First-principles data

Compound & Symmetry & Case & Method & Mean distance to the nearest neighbour [Å] & Distance between the film's outermost nuclei [Å] & Shortest distance between two atoms [Å] \\
\hline
C14 Os2Ce & - & (10-10) facet, slab thickness = 13.8 Å & r2SCAN meta-GGA & 2.719 & 12.57 & 2.475 \\
rhombohedral RhKSe2 & R-3m & (11-20) facet, slab thickness = 9.6 Å & r2SCAN meta-GGA & 2.643 & 8.773 & 2.367 \\
orthorhombic AlPdY & - & (001) facet, slab thickness = 15.3 Å & r2SCAN meta-GGA & 2.661 & 14.18 & 2.557 \\
monoclinic Sn4Al2Sr3 & C2/m & (010) facet, slab thickness = 6.8 Å & r2SCAN meta-GGA & 2.943 & 5.579 & 2.686 \\
tetragonal Ti2HfSi2 & P4/mbm & (100) facet, slab thickness = 3.4 Å & r2SCAN meta-GGA & 2.560 & 1.938 & 2.401 \\
monoclinic AgMoZr6 & C2/m & (100) facet, slab thickness = 7.0 Å & r2SCAN meta-GGA & 2.877 & 4.740 & 2.781 \\
triclinic CoPdAg2F6 & P-1 & (110) facet, slab thickness = 9.6 Å & DFT (PBEsol) & 2.007 & 8.971 & 1.831 \\
tetragonal PdCoTiZr & P4mm & (110) facet, slab thickness = 6.3 Å & r2SCAN meta-GGA & 2.537 & 4.448 & 2.350 \\